DFT results

Q: What does HSE06 give for Cd3BeS2Se2 (R3m)?
A: The computed energy gap is 1.93 eV.

Task: estimate the N12-SX result for KMgRhCl6 (P312) (on the lattice of RbMgRhCl6).
Answer: computed energy gap 3.72 eV

Q: What does SCAN give for fluorite CaF2 (+2.25% shear strain between [110] and [001])?
A: The computed energy gap is 7.91 eV.
Experiment gives unstrained CaF2 (Fm-3m) a band gap of 11.6 eV.

Task: estimate the HSE06 result for W8NbMo (P-1) (-1.5% biaxial strain in the (001) plane).
Answer: computed energy gap 0.00 eV